Computed values

PBE0-D3(BJ)//ωB97X-D3(BJ) run on the gas-phase protolysis WCl6 + (CH3)2NNH2 → W(CH3N(CH3)NH)Cl5 + HCl (remark: the same calculation in ωB97M-V missed its lab check on activation energies) finished: activation enthalpy at 298 K (from separated reactants, singlet path) = 59.6 kJ/mol
r2SCAN-D4//ωB97X-D3(BJ) run on the gas-phase silylation MoOCl3 + SiHCl3 → MoO(SiCl3)Cl2 + HCl (remark: not checked against measurements) finished: activation enthalpy at 298 K (from separated reactants, doublet path) = 108.7 kJ/mol
ωB97M-V//PBE0-D3(BJ) run on gas-phase reaction Si(iPr)F3 → SiHF3 + propene (remark: not checked against measurements) finished: activation enthalpy at 298 K (one step) = 346.8 kJ/mol, Gibbs energy of activation at 298 K and 1 bar (one step) = 348 kJ/mol, Gibbs energy of activation at 500 K and 1 bar (one step) = 349 kJ/mol, Gibbs energy of activation at 700 K and 1 bar (one step) = 350 kJ/mol
r2SCAN-D4//PBE0-D3(BJ) run on the gas-phase reaction Se(NMe2)2 → SeH(NMe2) + MeN=CH2 (remark: not checked against measurements) finished: activation enthalpy at 298 K (one step) = 158.3 kJ/mol
ωB97M(2)//PBE0-D3(BJ) run on gas-phase reaction Cu(dmap)2 → CuH(dmap) + CH3N(CH3)CH2C(CH3)O, dmap: 1-dimethylamino-2-propoxide (remark: the same calculation in ωB97M-V missed its lab check on main-group barriers; the saddle lies below the separated products) finished: activation enthalpy at 298 K (one step) = 150.0 kJ/mol
CCSD(T)//PBE0-D3(BJ) run on gas-phase reaction Mg(OMe)2 → MgH(OMe) + HCHO (remark: not checked against measurements; the saddle lies below the separated products) finished: activation enthalpy at 298 K (one step) = 166.1 kJ/mol
r2SCAN-D4//PBE0-D3(BJ) run on gas-phase reaction Al(NEtMe)3 → AlH(NEtMe)2 + MeN=CHMe (remark: not checked against measurements; the saddle lies below the separated products) finished: activation enthalpy at 298 K (one step) = 136.3 kJ/mol
ωB97M-V//ωB97X-D3(BJ) run on gas-phase reaction of Ti(N(CH3)2)4 with Si2H6 to form Ti(N(CH3)2)3(SiH3) and SiH3N(CH3)2 (remark: not checked against measurements; part of the path wasn't followed, so the barrier may be higher) finished: activation enthalpy at 298 K (from separated reactants, singlet path) = 77.0 kJ/mol
PBE0-D3(BJ) run on gas-phase reaction TeH(iPr) → TeH2 + propene (remark: not checked against measurements) finished: activation enthalpy at 298 K (one step) = 191.0 kJ/mol, activation entropy at 298 K and 1 bar (one step) = 30 J/(mol K)
r2SCAN-D4//ωB97X-D3(BJ) run on gas-phase reaction of NbF5 with (CH3)2NNH2 to form Nb(CH3N(CH3)NH)F4 by proton transfer and HF elimination (remark: the same calculation in ωB97M-V missed its lab check on activation energies; the saddle lies below the separated products) finished: activation enthalpy at 298 K (from separated reactants, singlet path) = -14.0 kJ/mol
PW6B95-D3(BJ)//ωB97X-D3(BJ) run on gas-phase silylation reaction SiH3N(CH3)2 + Si2H6 → CH3N(CH3)SiH2SiH3 + SiH4 (remark: not checked against measurements) finished: activation enthalpy at 298 K (from separated reactants, singlet path) = 201.4 kJ/mol
PBE0-D3(BJ) run on gas-phase reaction GaH2(NHMe) → GaH + MeNH2 (remark: not checked against measurements) finished: activation enthalpy at 298 K (one step) = 246.5 kJ/mol, activation entropy at 298 K and 1 bar (one step) = 3 J/(mol K)